1. In<sub>5</sub>AlN<sub>2</sub>Sb<sub>4</sub> (space group Pm): r2SCAN+D3(BJ) (remark: doubtful: it includes the strain energy of another functional's geometry) formation energy 0.00 eV per atom
2. YRu<sub>3</sub>Si<sub>2</sub> (space group P6/mmm): DFT-PBEsol lattice constant a 5.489 Å, lattice constant c 3.613 Å, density 7.894 g/cm³, mean distance to the nearest neighbour 2.531 Å, mean distance from Y to its 20 nearest neighbours 3.284 Å
3. Ca3Rh4Sn13 (space group Pm-3n), Pb substituting for Sn (12-fold site), 1 in 26: DFT-r2SCAN density of states within about 0.4 eV of the Fermi level 0.373 states/eV per atom
4. Al<sub>2</sub>PAs (space group Pmn2<sub>1</sub>), (100) slab, 9.9 Å film: rSCAN (remark: doubtful: it includes the strain energy of another functional's geometry) surface energy 0.94 J/m²
5. Si<sub>2</sub>CGe (space group Pmc2<sub>1</sub>), neutral V<sub>Si</sub> center (site 2 of 2), 32-atom cell, from the pure elements: DFT-r2SCAN (remark: doubtful: it includes the strain energy of another functional's geometry) formation energy 1.72 eV
6. Ti<sub>3</sub>Sn (space group Pm-3m), (111) slab, 7.2 Å film: DFT-PBE mean distance to the nearest neighbour 2.856 Å, distance between the film's outermost nuclei 5.311 Å, shortest distance between two atoms 2.831 Å
7. Ga<sub>2</sub>SeS (space group R3m), 2D form, 2 layers: DFT (LDA) (remark: doubtful) electron affinity 4.17 eV
8. Cd<sub>3</sub>CoS<sub>4</sub> (space group Amm2): DFT-PBE formation energy -0.46 eV per atom